Simulation summary

We ran AM05 on the Mg-La-Zn-In compound MgLaZnIn2 [I4mm, no. 107] and found that its volume per atom is 23.7 A^3/atom.